First-principles data

Task: estimate the ωB97M-V/C-PCM//B3LYP-D4 result for the Si–H hydrolysis step for Si(SiH3)3-H in water, facilitated by NH3 (silicon cluster model) (3 additional explicit H₂O, etchant at 1 mol L⁻¹, associative reaction path) (remark: this method missed its lab check).
Answer: ΔG_RC relative to isolated reactants (T = 25 °C) 35.8 kJ/mol, G_rel of the Si–O bond-forming, H-transfer transition state TS1 (25 °C, zero at separated reactants) 83.4 kJ/mol, free energy of the adduct intermediate relative to the isolated reactants at 25 °C 72.0 kJ/mol, free energy of the second transition state (Si–H bond breaking with 2 hydrogen transfers) with respect to the isolated reactants at 25 °C 114.7 kJ/mol and Gibbs energy ΔG of the post-reactive complex relative to the reactants at infinite separation (25 °C) -14.5 kJ/mol

Q: What does r2SCAN-D4/SMD//B3LYP-D4 give for the aqueous cleavage of the Si-N bond of Si(NH2)2F-NHSiH3 (a cluster model of silicon nitride) by OH⁻ (no further explicit waters, etchant at 1 mol/L, associative path) (remark: this method missed its lab check; with so few waters the separated reactants lie too high, so the etchant seems too reactive)?
A: The ΔG_RC relative to isolated reactants (T = 25 °C) is -6.8 kJ/mol, the G(TS1) − G(separated reactants) for Si–O formation at 25 °C is 30.0 kJ/mol, the free energy of the adduct intermediate relative to the isolated reactants at 25 °C is -47.4 kJ/mol, the Gibbs energy of the Si–N cleavage/H-transfer transition state TS2 at 25 °C relative to the reactants at infinite separation is 17.7 kJ/mol and the Gibbs energy ΔG of the post-reactive complex relative to the reactants at infinite separation (25 °C) is -60.6 kJ/mol.

Task: estimate the r2SCAN-D4/SMD//B3LYP-D4 result for HF2⁻-mediated Si–N bond breaking in the Si(NHSiH3)2(OH)-NHSiH3 cluster model of silicon nitride in water (3 additional explicit H₂O, etchant at 1 mol L⁻¹, associative reaction path) (remark: this method missed its lab check).
Answer: ΔG_RC relative to isolated reactants (T = 25 °C) 13.8 kJ/mol, G(TS1) − G(separated reactants) for Si–F formation at 25 °C 47.2 kJ/mol, free-energy difference at 25 °C (first intermediate, an adduct, minus separated reactants) 19.7 kJ/mol, TS2 free energy vs. free reactants (2 H transfers, 25 °C) 30.6 kJ/mol, ΔG(separated reactants → adduct Int2) at 25 °C -8.2 kJ/mol and G_rel of the 3rd TS (Si-N bond-breaking step, T = 25 °C, zero at isolated reactants) -1.0 kJ/mol

Q: What does ωB97M-V/C-PCM//B3LYP-D4 give for the rupture of the Zr–N bond of Zr(OH)3-NH2 (a molecular model of the oxidised surface of zirconium nitride) by the OH⁻ anion in water (3 additional explicit water molecules, 1 M etchant, hydrolysis) (remark: this method missed its lab check; includes the metal's uptake of water; the metal may hold too few waters)?
A: The ΔG_RC relative to isolated reactants (T = 25 °C) is -161.3 kJ/mol, the free energy change from the separate reactants to the Zr-N bond-breaking transition state at 25 °C is -117.7 kJ/mol and the Gibbs energy ΔG of the post-reactive complex relative to the reactants at infinite separation (25 °C) is -148.6 kJ/mol.

Q: What does ωB97M-V/SMD//B3LYP-D4 give for the aqueous-phase reaction of HF and H3O⁺ with the Si cluster model Si(SiH3)2(OH)-SiH3 that breaks the Si–Si bond (1 M pre-complexed etchant, +3 explicit H2O, associative route) (remark: this method missed its lab check)?
A: The ΔG_RC relative to isolated reactants (T = 25 °C) is 25.4 kJ/mol, the ΔG‡(TS1) relative to separated reactants (Si–F formation + 3 H transfers, 25 °C) is 81.8 kJ/mol, the free energy of the adduct intermediate relative to the isolated reactants at 25 °C is 81.7 kJ/mol and the ΔG(TS2) vs. separated reactants (Si–Si cleavage, 2 H transfers, 25 °C) is 119.1 kJ/mol.

Task: estimate the ωB97M-V/SMD//B3LYP-D4 result for the aqueous oxidation of the Ge-H bond of GeH(GeH3)2-H (a cluster model of germanium) by HO2⁻ (1 further explicit water, etchant at 1 mol/L, one-step oxidation) (remark: this method missed its lab check; with so few waters the separated reactants lie too high, so the etchant seems too reactive).
Answer: ΔG_RC relative to isolated reactants (T = 25 °C) 29.2 kJ/mol and Gibbs energy ΔG of the post-reactive complex relative to the reactants at infinite separation (25 °C) -332.3 kJ/mol

Q: What does LC-ωPBE-D3(BJ)/SMD//B3LYP-D4 give for the aqueous cleavage of the Si-Si bond of SiH2(OH)-SiH2PH2 (a cluster model of phosphorus-doped silicon) by water (3 additional explicit water molecules, pure water, direct pathway without an adduct) (remark: this method missed its lab check)?
A: The ΔG_RC relative to isolated reactants (T = 25 °C) is 15.9 kJ/mol, the free energy of the first transition state (Si–O bond formation, Si–Si bond breaking and hydrogen transfer) with respect to the isolated reactants at 25 °C is 118.5 kJ/mol, the G_rel of the intermediate after bond scission and attachment of a new group to the center (25 °C, reference: separated reactants) is 92.5 kJ/mol, the Gibbs energy ΔG of transition state 2 (transfer of hydrogen) relative to the infinitely separated reactants at 25 °C is 92.6 kJ/mol and the Gibbs energy ΔG of the post-reactive complex relative to the reactants at infinite separation (25 °C) is -78.1 kJ/mol.

Q: What does r2SCAN-D4/SMD//B3LYP-D4 give for the aqueous cleavage of the Si-N bond of Si(OH)3-NHSiH3 (a cluster model of silicon nitride) by HO2⁻ (keeping its O-O bond) (3 further explicit waters, etchant at 1 mol/L, associative path) (remark: this method missed its lab check)?
A: The ΔG_RC relative to isolated reactants (T = 25 °C) is -19.2 kJ/mol, the G(TS1) − G(separated reactants) for Si–O formation at 25 °C is 26.2 kJ/mol, the free-energy difference at 25 °C (first intermediate, an adduct, minus separated reactants) is 5.2 kJ/mol, the Gibbs energy ΔG of transition state 2 (transfer of hydrogen) relative to the infinitely separated reactants at 25 °C is 23.8 kJ/mol, the ΔG(separated reactants → adduct Int2) at 25 °C is 12.6 kJ/mol and the free energy of the third activated complex (H transfer) relative to the sum of the individual reactant free energies at 25 °C is 15.6 kJ/mol.

Task: estimate the r2SCAN-D4/SMD//B3LYP-D4 result for the reaction of the OH⁻ ion with Si(GeH3)2(OH)-H (a cluster model of SiGe) in water that breaks the Si-H bond (3 additional explicit H₂O, etchant at 1 mol L⁻¹, associative reaction path) (remark: this method missed its lab check).
Answer: ΔG_RC relative to isolated reactants (T = 25 °C) -18.9 kJ/mol, ΔG‡(TS1) relative to separated reactants (Si–O formation + 2 H transfers, 25 °C) 39.7 kJ/mol, free-energy difference at 25 °C (first intermediate, an adduct, minus separated reactants) 4.5 kJ/mol, ΔG‡(TS2) with respect to the separated reactants for Si–H bond scission at 25 °C 36.0 kJ/mol, Gibbs free energy of the second intermediate (bond cleaved, new group on the central atom) relative to the separated reactants at 25 °C 15.1 kJ/mol and Gibbs energy ΔG of the post-reactive complex relative to the reactants at infinite separation (25 °C) -89.3 kJ/mol

Q: What does ωB97M-V/C-PCM//B3LYP-D4 give for the aqueous cleavage of the Si-Si bond of SiH3-SiH3 (a cluster model of silicon) by two HF (reactants plus 3 explicit H2O, preformed etchant complex conc. 1 M, direct non-adduct route) (remark: this method missed its lab check)?
A: The ΔG_RC relative to isolated reactants (T = 25 °C) is 33.8 kJ/mol, the relative free energy of the TS (Si-F formation, Si-Si cleavage and 5 H transfers, separated reactants = 0, 25 °C) is 129.9 kJ/mol and the Gibbs energy ΔG of the post-reactive complex relative to the reactants at infinite separation (25 °C) is -58.4 kJ/mol.

Task: estimate the ωB97M-V/C-PCM//B3LYP-D4 result for aqueous-phase Al–N bond scission by HF + H3O⁺ in the AlN model cluster Al(OH)2(H2O)-NHAl(OH)2(H2O) (3 additional explicit water molecules, 1 M preassociated etchant, incoming ligand binds to the metal first) (remark: this method missed its lab check; includes the metal's uptake of water; the metal may hold too few waters; forms with a further bridge, which can be much lower, were left out).
Answer: ΔG_RC relative to isolated reactants (T = 25 °C) -94.2 kJ/mol, G_rel of the Al–F bond-forming, H-transfer transition state TS1 (25 °C, zero at separated reactants) -18.5 kJ/mol, Gibbs free energy of the intermediate (bond intact, new non-water ligand on the metal) relative to the separated reactants at 25 °C -120.1 kJ/mol, Gibbs energy of the Al–N cleavage/H-transfer transition state TS2 at 25 °C relative to the reactants at infinite separation -41.7 kJ/mol and Gibbs energy ΔG of the post-reactive complex relative to the reactants at infinite separation (25 °C) -140.1 kJ/mol

Q: What does ωB97M-V/SMD//B3LYP-D4 give for OH⁻-mediated Si–O bond scission in the SiO2 model cluster Si(OH)3-OSiH3 in water (2 additional explicit H₂O, etchant at 1 mol L⁻¹, associative reaction path) (remark: this method missed its lab check)?
A: The ΔG_RC relative to isolated reactants (T = 25 °C) is -25.4 kJ/mol, the G(TS1) − G(separated reactants) for Si–O formation at 25 °C is 23.9 kJ/mol, the free energy of the adduct intermediate relative to the isolated reactants at 25 °C is -6.8 kJ/mol, the ΔG‡(TS2) with respect to the separated reactants for Si–O bond scission at 25 °C is 12.7 kJ/mol and the Gibbs energy ΔG of the post-reactive complex relative to the reactants at infinite separation (25 °C) is -25.9 kJ/mol.

Q: What does ωB97M-V/C-PCM//B3LYP-D4 give for the breaking of the Si-Ge bond in a cluster model of SiGe, SiH(SiH3)2-GeH3, on reaction with HF in the aqueous phase (3 additional explicit H₂O, etchant at 1 mol L⁻¹, associative reaction path) (remark: this method missed its lab check)?
A: The ΔG_RC relative to isolated reactants (T = 25 °C) is 44.5 kJ/mol, the free-energy difference at 25 °C (first intermediate, an adduct, minus separated reactants) is 92.3 kJ/mol, the Gibbs free energy of the second intermediate (bond cleaved, new group on the central atom) relative to the separated reactants at 25 °C is 123.6 kJ/mol and the Gibbs energy ΔG of the post-reactive complex relative to the reactants at infinite separation (25 °C) is -26.7 kJ/mol.

Task: estimate the ωB97M-V/SMD//B3LYP-D4 result for OH⁻-mediated Ge–O bond scission in the GeO2 model cluster Ge(OH)F2-OGe(OH)3 in water (3 additional explicit H₂O, etchant at 1 mol L⁻¹, associative reaction path) (remark: this method missed its lab check).
Answer: ΔG_RC relative to isolated reactants (T = 25 °C) -41.5 kJ/mol, free-energy difference at 25 °C (first intermediate, an adduct, minus separated reactants) -18.6 kJ/mol, ΔG(separated reactants → adduct Int2) at 25 °C -32.6 kJ/mol, Gibbs energy of the third reaction intermediate (adduct) minus the summed Gibbs energies of the individual reactants at 25 °C -107.8 kJ/mol, ΔG‡ of TS4 measured from the separated reactants (Ge–O bond-forming step, 25 °C) -69.1 kJ/mol and free energy of the adduct INT4 relative to the isolated reactants at 25 °C -80.6 kJ/mol

Task: estimate the ωB97M-V/C-PCM//B3LYP-D4 result for OH⁻-mediated Si–Ge bond scission in the SiGe model cluster Si(OH)3-GeH3 in water (3 additional explicit H₂O, etchant at 1 mol L⁻¹, associative reaction path) (remark: this method missed its lab check).
Answer: ΔG_RC relative to isolated reactants (T = 25 °C) -24.7 kJ/mol, G_rel of the Si–O bond-forming, H-transfer transition state TS1 (25 °C, zero at separated reactants) 29.1 kJ/mol, free-energy difference at 25 °C (first intermediate, an adduct, minus separated reactants) -2.8 kJ/mol, ΔG‡(TS2) with respect to the separated reactants for Si–Ge bond scission at 25 °C -4.8 kJ/mol, Gibbs free energy of the second intermediate (bond cleaved, new group on the central atom) relative to the separated reactants at 25 °C -56.7 kJ/mol and free energy of the third activated complex (H transfer) relative to the sum of the individual reactant free energies at 25 °C -35.8 kJ/mol

Q: What does PBE0-D3(BJ)/SMD//B3LYP-D4 give for the aqueous cleavage of the Ga-P bond of Ga(OH)2(H2O)-PH2 (a cluster model of GaP) by water (1 further explicit water, in pure water, hydrolysis) (remark: this method missed its lab check; includes the metal's uptake of water; the metal may hold too few waters)?
A: The ΔG_RC relative to isolated reactants (T = 25 °C) is -5.3 kJ/mol, the Gibbs energy of the first transition state relative to the separated reactants (3 H transfers, 25 °C) is 54.8 kJ/mol, the Gibbs free energy of the intermediate (bond intact, no new ligand other than water on the metal) relative to the separated reactants at 25 °C is 15.5 kJ/mol, the Gibbs energy of the second transition state relative to the separated reactants (Ga-O forms and Ga-P breaks, 25 °C) is 55.9 kJ/mol and the Gibbs energy ΔG of the post-reactive complex relative to the reactants at infinite separation (25 °C) is 6.9 kJ/mol.

Task: estimate the ωB97M-V/C-PCM//B3LYP-D4 result for the wet-etch step in which aqueous HF2⁻ cleaves the Si-Si dimer bond of SiH-Si on the H-capped nine-atom Si(100) cage representing silicon (3 additional explicit H₂O, etchant at 1 mol L⁻¹, associative reaction path) (remark: this method missed its lab check).
Answer: ΔG_RC relative to isolated reactants (T = 25 °C) 37.6 kJ/mol, G(TS1) − G(separated reactants) for Si–F formation at 25 °C 72.7 kJ/mol, free-energy difference at 25 °C (first intermediate, an adduct, minus separated reactants) 62.5 kJ/mol, Gibbs free energy of the second intermediate (bond cleaved, new group on the central atom) relative to the separated reactants at 25 °C 70.1 kJ/mol, free energy of the third activated complex (H transfer) relative to the sum of the individual reactant free energies at 25 °C 79.6 kJ/mol and Gibbs energy ΔG of the post-reactive complex relative to the reactants at infinite separation (25 °C) -54.2 kJ/mol

Q: What does LC-ωPBE-D3(BJ)/SMD//B3LYP-D4 give for B–F bond cleavage in [B(OH)F2-F]⁻ by OH⁻ in aqueous solution (explicit solvation by 3 extra waters, 1 molar etchant, dissociative channel) (remark: this method missed its lab check; continuum solvation is poor at so high a charge)?
A: The ΔG_RC relative to isolated reactants (T = 25 °C) is 39.0 kJ/mol, the Gibbs energy of the first transition state relative to the separated reactants (B-F breaks, 25 °C) is 91.8 kJ/mol, the relative Gibbs free energy of the intermediate at 25 °C (bond broken and not replaced, separated reactants = 0) is 72.8 kJ/mol, the Gibbs free energy change ΔG on going from the separated reactants to the second TS (B–O bond formation) at 25 °C is 93.0 kJ/mol and the Gibbs energy ΔG of the post-reactive complex relative to the reactants at infinite separation (25 °C) is -2.8 kJ/mol.

Task: estimate the ωB97M-V/SMD//B3LYP-D4 result for the aqueous cleavage of the Ga-O bond of Ga(OH)2(H2O)-OSi(OH)3 (a cluster model of a silicate of Ga) by acid hydrolysis with H3O⁺ (3 additional explicit water molecules, 1 M etchant, hydrolysis) (remark: this method missed its lab check; includes the metal's uptake of water; the metal may hold too few waters; forms with a further bridge, which can be much lower, were left out).
Answer: ΔG_RC relative to isolated reactants (T = 25 °C) -8.6 kJ/mol, free energy change from the separate reactants to the Ga-O bond-breaking transition state at 25 °C 22.2 kJ/mol and Gibbs energy ΔG of the post-reactive complex relative to the reactants at infinite separation (25 °C) 11.3 kJ/mol

Task: estimate the ωB97M-V/C-PCM//B3LYP-D4 result for the aqueous oxidation of the Si-H bond of Si-H on the dimer of a nine-atom cage cut from Si(100) and capped with H (a cluster model of silicon) by H2O2 (stepwise oxidation mechanism, 3 additional explicit waters, etchant concentration 1 mol/L) (remark: this method missed its lab check).
Answer: ΔG_RC relative to isolated reactants (T = 25 °C) 30.2 kJ/mol, ΔG‡(TS1) relative to separated reactants (Si–O formation + 2 H transfers, 25 °C) 119.4 kJ/mol, free energy of the adduct intermediate relative to the isolated reactants at 25 °C 115.7 kJ/mol, TS2 free energy at 25 °C referenced to infinitely separated reactants (H-O bond making, Si-H and O-O bond breaking) 142.9 kJ/mol and Gibbs energy ΔG of the post-reactive complex relative to the reactants at infinite separation (25 °C) -380.1 kJ/mol

Q: What does r2SCAN-D4/SMD//B3LYP-D4 give for OH⁻-mediated Si–N bond scission in the SiCN model cluster Si(CH3)3-NHSiH3 in water (3 additional explicit H₂O, etchant at 1 mol L⁻¹, associative reaction path) (remark: this method missed its lab check)?
A: The ΔG_RC relative to isolated reactants (T = 25 °C) is 23.5 kJ/mol, the G(TS1) − G(separated reactants) for Si–O formation at 25 °C is 82.5 kJ/mol, the free energy of the adduct intermediate relative to the isolated reactants at 25 °C is 78.2 kJ/mol, the Gibbs energy of the Si–N cleavage/H-transfer transition state TS2 at 25 °C relative to the reactants at infinite separation is 86.1 kJ/mol and the Gibbs energy ΔG of the post-reactive complex relative to the reactants at infinite separation (25 °C) is -17.8 kJ/mol.

Task: estimate the r2SCAN-D4/SMD//B3LYP-D4 result for the aqueous-phase hydrolysis of the Si-Ge linkage by water in the SiH2F-GeH3 cluster representing SiGe (in neat water with 3 additional explicit waters, associative route) (remark: this method missed its lab check).
Answer: ΔG_RC relative to isolated reactants (T = 25 °C) 20.4 kJ/mol, free-energy difference at 25 °C (first intermediate, an adduct, minus separated reactants) 55.6 kJ/mol, ΔG‡(TS2) with respect to the separated reactants for Si–Ge bond scission at 25 °C 65.4 kJ/mol, Gibbs free energy of the second intermediate (bond cleaved, new group on the central atom) relative to the separated reactants at 25 °C 45.9 kJ/mol, ΔG(TS3, 2 H transfers) vs. separated reactants at 25 °C 38.7 kJ/mol and Gibbs energy ΔG of the post-reactive complex relative to the reactants at infinite separation (25 °C) -76.9 kJ/mol

Q: What does ωB97M-V/SMD//B3LYP-D4 give for the aqueous cleavage of the Si-O bond of Si(OH)3-OH by HF2⁻ with NH4⁺ (1 M pre-complexed etchant, +3 explicit H2O, associative route) (remark: this method missed its lab check)?
A: The ΔG_RC relative to isolated reactants (T = 25 °C) is 12.0 kJ/mol, the G_rel of the Si–F bond-forming, H-transfer transition state TS1 (25 °C, zero at separated reactants) is 48.4 kJ/mol, the free-energy difference at 25 °C (first intermediate, an adduct, minus separated reactants) is 37.3 kJ/mol, the ΔG(separated reactants → adduct Int2) at 25 °C is 26.9 kJ/mol, the G_rel of the 3rd TS (Si-O bond-breaking step, T = 25 °C, zero at isolated reactants) is 27.5 kJ/mol and the Gibbs energy ΔG of the post-reactive complex relative to the reactants at infinite separation (25 °C) is 2.3 kJ/mol.

Task: estimate the ωB97M-V/C-PCM//B3LYP-D4 result for the aqueous cleavage of the Si-Br bond of Si(SiH3)3-Br (a cluster model of silicon after a halogen's etch) by water (helped by NH4⁺) (3 additional explicit H₂O, etchant at 1 mol L⁻¹, associative reaction path) (remark: this method missed its lab check).
Answer: ΔG_RC relative to isolated reactants (T = 25 °C) 36.7 kJ/mol, G(TS1) − G(separated reactants) for Si–O formation at 25 °C 40.8 kJ/mol, free energy of the adduct intermediate relative to the isolated reactants at 25 °C 27.9 kJ/mol, Gibbs energy of the Si–Br cleavage/H-transfer transition state TS2 at 25 °C relative to the reactants at infinite separation 29.7 kJ/mol and Gibbs energy ΔG of the post-reactive complex relative to the reactants at infinite separation (25 °C) 19.6 kJ/mol

Q: What does ωB97M-V/C-PCM//B3LYP-D4 give for the aqueous cleavage of the Si-N bond of Si(NHSiH3)2(OH)-NHSiH3 (a cluster model of silicon nitride) by NH2OH (by its O) (3 further explicit waters, etchant at 1 mol/L, associative path) (remark: this method missed its lab check)?
A: The ΔG_RC relative to isolated reactants (T = 25 °C) is 17.1 kJ/mol, the G(TS1) − G(separated reactants) for Si–O formation at 25 °C is 65.2 kJ/mol, the free-energy difference at 25 °C (first intermediate, an adduct, minus separated reactants) is 62.5 kJ/mol, the Gibbs energy ΔG of transition state 2 (transfer of hydrogen) relative to the infinitely separated reactants at 25 °C is 73.7 kJ/mol, the ΔG(separated reactants → adduct Int2) at 25 °C is 39.8 kJ/mol and the Gibbs energy of the third reaction intermediate (adduct) minus the summed Gibbs energies of the individual reactants at 25 °C is 42.2 kJ/mol.

Task: estimate the LC-ωPBE-D3(BJ)/SMD//B3LYP-D4 result for Y silicate Y-O bond cleavage by HF (Y(OH)2(H2O)-OSi(OH)3 cluster, water as solvent) (extra explicit waters: 3, etchant: 1 M, path: new group binds to the metal first) (remark: this method missed its lab check; includes the metal's uptake of water; the metal may hold too few waters; forms with a further bridge, which can be much lower, were left out).
Answer: ΔG_RC relative to isolated reactants (T = 25 °C) -71.6 kJ/mol, G(TS1) − G(separated reactants) for Y–F formation at 25 °C -47.4 kJ/mol, G_rel of the 1st intermediate (intact bond, new metal-bound group other than H2O, T = 25 °C, referenced to separated reactants) -93.8 kJ/mol, TS2 free energy vs. free reactants (2 H transfers, 25 °C) -67.1 kJ/mol, Gibbs free energy of the second intermediate (bond intact, new non-water ligand on the metal) relative to the separated reactants at 25 °C -69.2 kJ/mol and G_rel of the 3rd TS (Y-O bond-breaking step, T = 25 °C, zero at isolated reactants) -50.9 kJ/mol

Task: estimate the PBE0-D3(BJ)/SMD//B3LYP-D4 result for the aqueous cleavage of the Si-O bond of Si((CH2)3NH2)(OH)2-OSiH3 (a cluster model of a low-k film or a silane's monolayer) by water (3 further explicit waters, in pure water, associative path) (remark: this method missed its lab check).
Answer: ΔG_RC relative to isolated reactants (T = 25 °C) 2.6 kJ/mol, G(TS1) − G(separated reactants) for Si–O formation at 25 °C 68.9 kJ/mol, free-energy difference at 25 °C (first intermediate, an adduct, minus separated reactants) 65.2 kJ/mol, ΔG(separated reactants → adduct Int2) at 25 °C 53.1 kJ/mol, G_rel of the 3rd TS (Si-O bond-breaking step, T = 25 °C, zero at isolated reactants) 62.8 kJ/mol and Gibbs energy ΔG of the post-reactive complex relative to the reactants at infinite separation (25 °C) 9.0 kJ/mol

Task: estimate the LC-ωPBE-D3(BJ)/SMD//B3LYP-D4 result for the aqueous cleavage of the Si-O bond of Si(OH)2-O in the ring Si(OH)2O(SiH2O)3 (a cluster model of SiO2) by OH⁻ (3 further explicit waters, etchant at 1 mol/L, associative path) (remark: this method missed its lab check).
Answer: ΔG_RC relative to isolated reactants (T = 25 °C) -20.0 kJ/mol, G_rel of the Si–O bond-forming, H-transfer transition state TS1 (25 °C, zero at separated reactants) 49.5 kJ/mol, free energy of the adduct intermediate relative to the isolated reactants at 25 °C 11.5 kJ/mol, ΔG‡(TS2) with respect to the separated reactants for Si–O bond scission at 25 °C 33.8 kJ/mol and Gibbs energy ΔG of the post-reactive complex relative to the reactants at infinite separation (25 °C) -9.1 kJ/mol

Task: estimate the r2SCAN-D4/SMD//B3LYP-D4 result for the aqueous oxidation of the Si-Si bond of Si(OH)F-Si on an edge of a ten-atom cage cut from silicon and capped with H, as on a (100) face (a cluster model of silicon) by peracetic acid (stepwise oxidation mechanism, 3 additional explicit waters, etchant concentration 1 mol/L) (remark: this method missed its lab check).
Answer: ΔG_RC relative to isolated reactants (T = 25 °C) 11.6 kJ/mol, G_rel of the Si–O bond-forming, H-transfer transition state TS1 (25 °C, zero at separated reactants) 38.2 kJ/mol, free energy of the adduct intermediate relative to the isolated reactants at 25 °C 29.5 kJ/mol, free energy of the second transition state (Si–O bond forming, Si–Si and O–O bonds breaking, hydrogen transfer) with respect to the isolated reactants at 25 °C 29.7 kJ/mol and Gibbs energy ΔG of the post-reactive complex relative to the reactants at infinite separation (25 °C) -494.2 kJ/mol

Q: What does ωB97M-V/SMD//B3LYP-D4 give for aqueous-phase scission of the silicon–oxygen bond in SiF3-OSi(OH)3 (a molecular model for SiO2) by the F⁻ ion (3 additional explicit H₂O, etchant at 1 mol L⁻¹, associative reaction path) (remark: this method missed its lab check)?
A: The ΔG_RC relative to isolated reactants (T = 25 °C) is 14.7 kJ/mol, the free-energy difference at 25 °C (first intermediate, an adduct, minus separated reactants) is -43.0 kJ/mol, the Gibbs free energy change ΔG on going from the separated reactants to the second TS (Si–O bond formation) at 25 °C is -16.2 kJ/mol, the ΔG(separated reactants → adduct Int2) at 25 °C is -34.3 kJ/mol, the ΔG(TS3, 3 H transfers) vs. separated reactants at 25 °C is -0.8 kJ/mol and the Gibbs energy of the third reaction intermediate (adduct) minus the summed Gibbs energies of the individual reactants at 25 °C is -14.7 kJ/mol.

Q: What does r2SCAN-D4/SMD//B3LYP-D4 give for OH⁻-mediated In–N bond scission in the InN model cluster In(OH)F(H2O)-NHIn(OH)2(H2O) in water (3 additional explicit water molecules, 1 M etchant, hydrolysis) (remark: this method missed its lab check; includes the metal's uptake of water; the metal may hold too few waters; forms with a further bridge, which can be much lower, were left out)?
A: The ΔG_RC relative to isolated reactants (T = 25 °C) is -57.8 kJ/mol, the free energy change from the separate reactants to the In-N bond-breaking transition state at 25 °C is -3.7 kJ/mol and the Gibbs energy ΔG of the post-reactive complex relative to the reactants at infinite separation (25 °C) is -41.3 kJ/mol.

Task: estimate the PBE0-D3(BJ)/SMD//B3LYP-D4 result for aqueous-phase scission of the yttrium–oxygen bond in Y(OH)2(H2O)-OY(OH)2(H2O) (a molecular model for Y2O3) by the F⁻ ion (extra explicit waters: 3, etchant: 1 M, path: new group binds to the metal first) (remark: this method missed its lab check; includes the metal's uptake of water; the metal may hold too few waters; forms with a further bridge, which can be much lower, were left out).
Answer: ΔG_RC relative to isolated reactants (T = 25 °C) -38.2 kJ/mol, G(TS1) − G(separated reactants) for Y–F formation at 25 °C 5.2 kJ/mol, Gibbs free energy of the intermediate (bond intact, new non-water ligand on the metal) relative to the separated reactants at 25 °C -61.1 kJ/mol, ΔG‡(TS2) with respect to the separated reactants for Y–O bond scission at 25 °C -6.9 kJ/mol and Gibbs energy ΔG of the post-reactive complex relative to the reactants at infinite separation (25 °C) -9.6 kJ/mol